Simulation summary

Within PBEsol + Kubo-Greenwood, randomly distributed substitutional Sn on Al sites in CuAl2 (space group I4/mcm) (11.9 per 100 lattice sites, or 18% of the Al sites, atoms at rest, averaged over directions) is found to have a ρ0 of 5.8 uOhm cm and a ratio of residual resistivity ρ0 to defect content of 0.49 μΩ cm per % of sites.
Randomly distributed substitutional Hf on Ru sites in Ru (space group P6_3/mmc) (3.1 per 100 lattice sites, atoms at rest, averaged over directions) was studied in PBEsol + Kubo-Greenwood, where its ρ0 equals 13.2 uOhm cm and its ratio of residual resistivity ρ0 to defect content equals 4.2 μΩ cm per % of sites.
Within r²SCAN + Kubo-Greenwood on PBEsol geometries, randomly distributed substitutional Zn on Al sites in Al (space group Fm-3m) (12.0 per 100 lattice sites, atoms at rest, averaged over directions) is found to have a ρ0 of 2.0 uOhm cm and a ratio of residual resistivity ρ0 to defect content of 0.17 μΩ cm per % of sites.
amorphous Ru48Al12C40 (melt-quenched, atoms at rest) was studied in LDA + Kubo-Greenwood on PBEsol geometries (remark: the same calculation in r2SCAN missed its lab check on glasses; some light atoms bonded to each other; a learned potential made the glass), where its ρ_res equals 242 uOhm cm.
Within PBEsol + Kubo-Greenwood, randomly distributed substitutional Pd on Ti sites in TiSi2 (space group Fddd) (2.9 per 100 lattice sites, or 9% of the Ti sites, atoms at rest, averaged over directions) is found to have a ρ0 of 122 uOhm cm and a ratio of residual resistivity ρ0 to defect content of 43 μΩ cm per % of sites.
Randomly placed S atoms on Mo sites in Mo (space group Im-3m) (6.0 per 100 lattice sites, atoms at rest, averaged over directions) was studied in PBEsol + Kubo-Greenwood, where its ρ0 equals 49.8 uOhm cm and its ratio of residual resistivity ρ0 to defect content equals 8.3 μΩ cm per % of sites.
Randomly distributed substitutional Mg on Ir sites in Ir (space group Fm-3m) (2.9 per 100 lattice sites, atoms at rest, averaged over directions) was studied in r²SCAN + Kubo-Greenwood on PBEsol geometries (remark: spin-orbit coupling, which is left out, would probably raise it), where its ρ0 equals 11.3 uOhm cm and its ratio of residual resistivity ρ0 to defect content equals 3.9 μΩ cm per % of sites.
Randomly placed Hf atoms on Al sites in NiAl (space group Pm-3m) (2.8 per 100 lattice sites, or 6% of the Al sites, atoms at rest, averaged over directions) was studied in r²SCAN + Kubo-Greenwood on PBEsol geometries, where its ρ0 equals 19.3 uOhm cm and its ratio of residual resistivity ρ0 to defect content equals 6.8 μΩ cm per % of sites.
Antisite mixing between the sublattices of ZrSi2 (space group Cmcm) (long-range order parameter 0.49, where 1 is ordered and 0 random, atoms at rest, averaged over directions) was studied in r²SCAN + Kubo-Greenwood on PBEsol geometries (remark: not checked against measurements; the lattice partly rebuilt itself on relaxing; a cell changed shape, which a film might not allow; not fully relaxed), where its ρ0 equals 177 uOhm cm.
Within r²SCAN + Kubo-Greenwood on PBEsol geometries, randomly distributed substitutional Cl on Al sites in TiAl (space group P4/mmm) (5.9 per 100 lattice sites, or 12% of the Al sites, atoms at rest, averaged over directions) (remark: many defects may have changed form on relaxing) is found to have a ρ0 of 72.8 uOhm cm and a ratio of residual resistivity ρ0 to defect content of 12 μΩ cm per % of sites.
Within r²SCAN + Kubo-Greenwood on PBEsol geometries, structurally amorphous Ti30W45N25 (melt-quenched, atoms at rest) (remark: this method missed its lab check on glasses; its elements have begun to separate, so it may depend on the cell's size; a learned potential made the glass) is found to have a ρ_res of 187 uOhm cm.
Randomly distributed substitutional Cl on Si sites in NiSi2 (space group Fm-3m) (12.1 per 100 lattice sites, or 18% of the Si sites, atoms at rest, averaged over directions) was studied in PBEsol + Kubo-Greenwood (remark: the lattice partly rebuilt itself on relaxing; a cell changed shape, which a film might not allow), where its ρ0 equals 208 uOhm cm and its ratio of residual resistivity ρ0 to defect content equals 17 μΩ cm per % of sites.
structurally amorphous Ru45Si30O25 (melt-quenched, atoms at rest) was studied in PBEsol + Kubo-Greenwood (remark: the same calculation in r2SCAN missed its lab check on glasses; the true value may be far higher, owing to localization; its elements have begun to separate, so it may depend on the cell's size; a learned potential made the glass), where its ρ_res equals 324 uOhm cm.
Within r²SCAN + Kubo-Greenwood on PBEsol geometries, amorphous Ta36Ti54N10 (melt-quenched, atoms at rest) (remark: this method missed its lab check on glasses; a learned potential made the glass) is found to have a ρ_res of 161 uOhm cm.
Within PBEsol + Kubo-Greenwood, randomly distributed substitutional Cu on Rh sites in Rh (space group Fm-3m) (12.0 per 100 lattice sites, atoms at rest, averaged over directions) is found to have a ρ0 of 27.7 uOhm cm and a ratio of residual resistivity ρ0 to defect content of 2.3 μΩ cm per % of sites.
Within LDA + Kubo-Greenwood on PBEsol geometries, antisite disorder in Al3V (space group I4/mmm) (D022 structure, long-range order parameter 0.00, where 1 is ordered and 0 random, begun with parallel moments, atoms at rest, averaged over directions, two spin channels in parallel) (remark: not checked against measurements; spin mixing could raise it; a cell changed shape, which a film might not allow) is found to have a ρ0 of 136 uOhm cm.
structurally amorphous Ru48Ta12C40 (melt-quenched, atoms at rest) was studied in LDA + Kubo-Greenwood on PBEsol geometries (remark: the same calculation in r2SCAN missed its lab check on glasses; some light atoms bonded to each other; a learned potential made the glass), where its ρ_res equals 184 uOhm cm.
Within PBEsol + Kubo-Greenwood, randomly distributed substitutional Ti on Ta sites in Ta (space group Im-3m) (6.0 per 100 lattice sites, atoms at rest, averaged over directions) (remark: spin-orbit coupling, which is left out, would probably raise it) is found to have a ρ0 of 3.9 uOhm cm and a ratio of residual resistivity ρ0 to defect content of 0.65 μΩ cm per % of sites.
Within r²SCAN + Kubo-Greenwood on PBEsol geometries, structurally amorphous Mo36Si24N40 (melt-quenched, atoms at rest) (remark: this method missed its lab check on glasses; the true value may be far higher, owing to localization; glasses richer in Si come out far too low; quenched so fast that a real film may be bonded otherwise; a learned potential made the glass) is found to have a ρ_res of 410 uOhm cm.
Randomly placed Y atoms on Al sites in Al3Y (space group P63/mmc) (6.2 per 100 lattice sites, or 8% of the Al sites, atoms at rest, averaged over directions) was studied in r²SCAN + Kubo-Greenwood on PBEsol geometries, where its ρ0 equals 122 uOhm cm and its ratio of residual resistivity ρ0 to defect content equals 20 μΩ cm per % of sites.